Computed values

IrNiCu [I4mm] by DFT (r2SCAN) (remark: without LO-TO splitting) -> ω_max(Γ) 262 cm^-1
Ta₂GaC [R3m] by DFT (r2SCAN) (remark: without LO-TO splitting) -> ω_max(Γ) 660 cm^-1
CsH₂N [Cm], (100) biaxial strain, ε = -1% by hybrid DFT (HSE06) (remark: without LO-TO splitting) -> ω_max(Γ) 3475 cm^-1
ordered Ga₀.₂₅Al₀.₇₅P₀.₇₅Sb₀.₂₅ [Cm], pressurized to 2 GPa by PET-OMat-S (machine-learned potential) (remark: without LO-TO splitting) -> ω_max(Γ) 425 cm^-1
AuGaO₂ [P6₃/mmc] by DFT (LDA) (remark: without LO-TO splitting) -> ω_max(Γ) 724 cm^-1
germania [C222₁] by DFT (PBEsol) (remark: without LO-TO splitting) -> ω_max(Γ) 1031 cm^-1 [observed: GeO2 (rutile, P42/mnm): highest zone-centre phonon 870 cm⁻¹ (single crystal, B2g, Raman)]
In₂Al₂NP₃ [Pmm2], +1.5% uniaxial strain parallel to [010] by DFT (r2SCAN) (remark: without LO-TO splitting) -> ω_max(Γ) 639 cm^-1
YSc₂GaN₄ [Pmm2] by hybrid DFT (HSE06) (remark: without LO-TO splitting) -> ω_max(Γ) 648 cm^-1
NaIn₃P₂Te₂ [P4̄m2] by DFT (PBEsol) (remark: without LO-TO splitting) -> ω_max(Γ) 305 cm^-1
ordered Mo₀.₅W₀.₅SiC₂ [P3m1] by PET-OMAD-S (machine-learned potential) (remark: without LO-TO splitting) -> ω_max(Γ) 792 cm^-1
MgMnC₂O₆ [R3̄] by hybrid DFT (HSE06) (remark: without LO-TO splitting) -> ω_max(Γ) 1482 cm^-1
ordered Si₀.₅Ge₀.₁₂₅Sn₀.₃₇₅ [Cm] by DFT (r2SCAN) (remark: without LO-TO splitting) -> ω_max(Γ) 418 cm^-1
Sn₃Ge₃Se₂Te₄ [Cm] by r2SCAN+rVV10 (remark: doubtful: the cell's symmetry or starting geometry may have kept it from a lower structure; without LO-TO splitting) -> ω_max(Γ) 174 cm^-1
Ni₅Ag [P4/mmm], at the lattice parameters of Ni₅Cu by hybrid DFT (HSE06) (remark: without LO-TO splitting) -> ω_max(Γ) 325 cm^-1
CaB2GeO6 [R-3] by DFT (PBEsol) (remark: without LO-TO splitting) -> ω_max(Γ) 1226 cm^-1
Zn₆Te₅S [Cm], (001) biaxial strain, ε = -1% by rVV10 (remark: without LO-TO splitting) -> ω_max(Γ) 265 cm^-1